DFT results

Compound; Symmetry; Case; Theory; Remark; Result
a-InGaZnO (In:Ga:Zn = 3:1:1); -; In atom (bonded to 5 O at 2.06 to 2.33 Å), defect-free, melt-quenched sample 5; HSE06 on r2SCAN geometries; "such values missed their lab check, which had only other elements; a learned potential made the glass"; quadrupole coupling C_Q of ¹¹⁵In -207 MHz
Si₀.₅Ge₀.₅(100)-p(2×2) buckled-dimer surface, no adsorbates; -; "etch step (*Ge)2(*SiF)GeF → (*Ge)2GeF2 + *Si (F moving from its neighbour; once the site has reacted with 1 F2), in-plane cell area of 1.22 nm²"; RPBE//r2SCAN+rVV10; "not checked against measurements; one random arrangement of the alloy"; "reaction energy 2.27 eV; reaction energy (to the product, at the best site found) 2.26 eV"
C; Fd3̄m, no. 227; Mg_C–Ge_C pair, charge +1, spin 1/2, about Cs symmetry, nucleus: C with 3 C at 1.51 to 1.53 Å and 1 Ge at 1.85 Å, 4.26 Å from the atom with the most spin; HSE06 hybrid DFT; -; "isotropic ¹³C hyperfine coupling a 21.4 MHz; axial ¹³C hyperfine coupling b (A∥ = a + 2b) 11.0 MHz; net spin on the atom (in its Voronoi cell) 0.086 electrons; net s spin on the atom (in its PAW sphere) 0.005 electrons; net p spin on the atom (in its PAW sphere) 0.059 electrons"
GaN; -; Zn_Ga–Mn_Ga pair, charge +1, spin 1, about Cs symmetry, nucleus: Mn with 4 N at 1.75 to 1.83 Å, part of the defect and with the most spin; HSE06 hybrid DFT; "transition-metal guests' couplings missed their lab check; the orbital term is left out, and may be large"; "isotropic ⁵⁵Mn hyperfine coupling a -73.4 MHz; axial ⁵⁵Mn hyperfine coupling b (A∥ = a + 2b) -14.1 MHz"
Al(EtCp)(CH3) adsorbed on Al/Ru-terminated RuAl(110); -; -; optB88-vdW//rev-vdW-DF2; "the same calculation in rev-vdW-DF2 missed its lab check; an adsorbate's ring lies on the surface, and has nearly left its metal; some starts fell apart, so it may be short-lived"; formation energy (against Al(s), CH4(g) and H2(g)) 4.65 eV
the reaction Ti(N(CH3)2)3(Cp)* → Ti(CH3NCH2)(N(CH3)2)2(Cp)* + H* on Si-terminated C54-TiSi2(111) precovered with 8.8 Cl per nm²; -; 1.82 nm² cell; RPBE//rev-vdW-DF2; "the surface itself rearranges; counts from the reactant's rearranged layer; may include a further rebuilding of the surface; any barrier to entering the layer is left out; only an estimate, as no saddle converged"; energy of the transition state relative to the gas-phase reactant 1.34 eV
post-reactive complex in the gas-phase reaction of Co(CH₂CHCH₂)(CO)₃ with HI to give CoI(CO)₃ and CH₃CHCH₂; -; singlet state; PBE0-D3(BJ)//ωB97X-D3(BJ); not checked against measurements; enthalpy at 298 K relative to the separated reactants -101.6 kJ/mol
AlH₃Cl* dissociation to AlH₂Cl* + H* on the (110) face of Al-terminated D0₂₃ (ZrAl3-type) ZrAl₃; -; -; rev-vdW-DF2; -; "Al-H distance in the transition state (breaking bond) 3.30 Å; magnitude of the transition state's imaginary frequency (rigid slab) 204 cm-1; net Bader charge on the adsorbate in the transition state -1.89 e; zero-point correction to the forward barrier -0.05 eV"
N(CH₃)₂ ligand loss, Al(N(CH₃)₂)2(C5H4Et)(ads) → Al(N(CH₃)₂)(C5H4Et)(ads) + N(CH₃)₂(ads), on the Al-terminated NiAl(100) surface; -; -; harmonic transition-state theory on optB88-vdW//rev-vdW-DF2; "the same calculation in rev-vdW-DF2 missed its lab check on barriers; an adsorbate's ring lies on the surface, and has nearly left its metal"; "log10 of the forward rate constant in s⁻¹ (200 °C) 4.6; log10 of the forward rate constant in s⁻¹ (300 °C) 6.1; log10 of the forward rate constant in s⁻¹ (400 °C) 7.2; log10 of the backward rate constant in s⁻¹ (300 °C, per site at unit coverages) 3.6"
pristine Pt(111); -; band of the symmetric Mo-Cl stretch of Cl bonded to Mo (one mode per cell) at the reacting site after the step MoO2Cl2 → MoOCl2* + O*, simulation cell of 1.1 nm²; rev-vdW-DF2; "not checked against measurements; the product may have lower forms"; infrared intensity (per cell, field normal to the surface) 18 km/mol
clean (1̄11)-oriented monoclinic ZrO₂ surface; -; C atom (bonded to 3 H and In, and to Zr of the surface) of intact adsorbed InMe3, coverage 0.75 × 10¹⁴ cm⁻²; r2SCAN+rVV10; -; "shortest bond length C-H 1.09 Å; longest bond length C-H 1.10 Å; bond length C-In 2.27 Å; bond length C-Zr (to the surface) 2.76 Å; height above the adsorbate-free surface's top heavy atom 1.8 Å"
hexagonal La2O3; P-3m1; Ge on La's site next to Si on La's site, charge -1, spin 1/2, about C1 symmetry, nucleus: La with 7 O at 2.39 to 2.88 Å, 3.48 Å from the atom with the most spin; HSE06 hybrid DFT; this charge is never the stable one; "net spin on the atom (in its Voronoi cell) 0.079 electrons; net s spin on the atom (in its PAW sphere) 0.002 electrons; net p spin on the atom (in its PAW sphere) 0.006 electrons; net d spin on the atom (in its PAW sphere) 0.025 electrons; net f spin on the atom (in its PAW sphere) 0.007 electrons"